Computed values

Compound  Space group  Case  Theory  Computed band gap E$_{g}$ [eV]  expt.
HgPb$_{6}$STe$_{6}$  R3m  -  DFT-HSE06  0.67  -
LiAlTe2O8  C2/m  -  DFT-r2SCAN  2.10  -
AlBNP  P3m1  -3% uniaxial strain along [1-100], other dimensions held  DD-PBE0  1.70  -
tantalum titanium vanadium carbide (Ta$_{3}$TiV$_{2}$C$_{6}$)  P3m1  -  DFT (LDA)  0.00  -
Ga2AlP2As  Cm  -0.8% uniaxial strain along [100]  r2SCAN+rVV10  1.67  -
vanadium manganese gallium carbide (VMn$_{3}$Ga$_{2}$C$_{2}$)  P3m1  -  PBEsol+DMFT  0.00  -
AlGaSSe$_{2}$  Cc  -  DFT-r2SCAN  2.72  -
W-Mo-Sn compound WMoSn  I4/mmm  P = 4.5 GPa  DFT-HSE06  0.00  -
MoSbAs  C2/m  -  DFT-r2SCAN  0.00  -
In2AlGaSe4  P1  +1.6% biaxial strain in the (001) plane, other dimensions held  optB88-vdW  0.61  -
ordered Cs$_{0.5}$K$_{0.5}$HI$_{2}$  I422  P = 2 GPa  MGGAC  4.37  -
Si2N2O  Cmc21  +2.25% shear strain between [001] and [100]  DFT-HSE06  6.57  -
ordered Mg$_{0.8}$Hg$_{0.2}$S$_{0.4}$Se$_{0.6}$  R3m  shear strain of +1.2% between the [11$\bar{2}$0] and [0001] directions  DFT-HSE06  1.69  -
paramontroseite VO$_{2}$  Pnma  (001) in-plane biaxial strain of -1%  PBEsol+DMFT  0.00  unstrained VO2 (P21/c): band gap = 0.7 eV (300 K)
ordered TiMoS$_{2.5}$Te$_{1.5}$  P3m1  +0.75% axial strain in the [1$\bar{1}$00] direction  HSE12s  0.00  -
palladium silver gallium phosphide (Pd$_{4}$AgGaP)  P4/mmm  cell parameters taken from Pd$_{4}$CuGaP  DFT-HSE06  0.00  -
Cu-Au-Ga compound Cu$_{5}$AuGa$_{2}$  I4/mmm  -  DFT-r2SCAN  0.00  -
shandite-type In$_{2}$Ni$_{3}$Se$_{2}$  -  -  DFT-PBEsol  0.00  -
ordered Ta$_{2}$W$_{0.5}$Mo$_{0.5}$Ag  Amm2  -  DFT-HSE06  0.00  -
MnP-type PdSi  Pnma  (001) in-plane biaxial strain of -1%  r2SCAN+SOC  0.00  unstrained PdSi (B31, Pnma): band gap = 0 eV (a metal, no gap)
yttrium lutetium indium oxide (Y$_{2}$LuInO)  P4/mmm  -  DFT-HSE06  0.00  -
K2GeF2Cl4  I4/mmm  -  DFT-HSE06  4.56  -
Ti-Nb-Ga compound TiNb$_{6}$Ga  Amm2  -  DFT-PBEsol  0.00  -
ordered In$_{0.6}$Ga$_{0.4}$P$_{0.8}$Sb$_{0.2}$  Cm  shear strain of +2.25% between the [100] and [010] directions  GLLB-SC  0.97  -